Computed values

compound	space group	functional	formation energy [eV atom⁻¹]
Mn2NbS6	C2/m	r2SCAN+rVV10	-0.88
Sc2InS4	C2/m, #12	DFT-r2SCAN	-1.71
stannite Cu2CdSiTe4	I-42m	r2SCAN+rVV10	-0.20
BiGaO4	P2/c	DFT-r2SCAN	-1.36
Mg8Hg3CdS12	P1, #1	r2SCANh	-1.25
Zn2NiTeO6	C2/c, #15	r2SCAN+U	-1.42
Ba6Sb3O2	C2/m	DFT-r2SCAN	-1.70
Ca3AlTi2Si3O14F	P-1	DFT-r2SCAN	-3.36
Li14MgAu	Amm2, #38	r2SCAN+rVV10	-0.08
chalcopyrite BeSnP2	-	r2SCAN+rVV10	-0.30
Mg7In5	P4/mmm, #123	DFT-r2SCAN	-0.12
ScCu4Sn	F-43m, #216	DFT-r2SCAN	-0.20